Calculated properties

HSE predicts that TaNbI8 (space group P422) (remark: doubtful: the step to a band edge, which was taken from another method's bands, may not hold here) has a calculated minimum direct band gap of 0.415 eV.

GW (G0W0 from PBE) predicts that rhombohedral ordered Mg0.5Hg0.5Te (space group R3m) has a calculated minimum direct band gap of 0.834 eV.

GGA-PBE gives orthorhombic ordered GaP0.75As0.25 (space group Amm2) (under 6 GPa pressure) a calculated minimum direct band gap of 1.406 eV.

HSE06@PBE gives rhombohedral ordered InGa0.5Al0.5O3 (space group R3) (biaxially strained by +1.5% in the (11-20) plane) a calculated minimum direct band gap of 3.722 eV.

HSE06@PBE gives tetragonal Hg2FI (space group I4mm) a calculated minimum direct band gap of 3.544 eV.

PW91 predicts that orthorhombic CsCdClI2 (space group Pmmm) (constrained to the CsPbClI2 lattice) has a calculated minimum direct band gap of 1.670 eV.

GGA-PBEsol predicts that rhombohedral CsLuF4 (space group R-3m) (remark: doubtful) has a calculated minimum direct band gap of 7.068 eV.

SCAN gives trigonal LaBiAl2O6 (space group P-3m1) a calculated minimum direct band gap of 2.771 eV.

GGA-PBEsol predicts that trigonal SnTiO4 (space group P-3m1) (remark: doubtful) has a calculated minimum direct band gap of 2.464 eV.

vdW-DF-cx gives orthorhombic Hg4BeTe5 (space group Imm2) a calculated minimum direct band gap of 0.186 eV.

GGA-PBEsol predicts that Pb3Hf2O7 (space group I4/mmm) has a calculated minimum direct band gap of 2.026 eV.

WC gives SnSiC2 (space group P63mc) (-2.4% biaxial strain in the (0001) plane) a calculated minimum direct band gap of 1.921 eV.

PBE0 gives zinc-blende HfC (space group F-43m) (remark: doubtful: the step to a band edge, which was taken from another method's bands, may not hold here) a calculated minimum direct band gap of 1.654 eV.

PBE0@PBE predicts that cubic ordered Mg0.5Zn0.5Al2O4 (space group F-43m) (biaxially strained by +2.25% in the (001) plane) has a calculated minimum direct band gap of 6.685 eV.

r²SCAN+D3(BJ) gives monoclinic ordered CdS0.25Se0.25Te0.5 (space group Pm) (under 4 GPa pressure) a calculated minimum direct band gap of 0.661 eV.

DFT-LDA predicts that Cd3S2Se (space group P31m) has a calculated minimum direct band gap of 0.651 eV.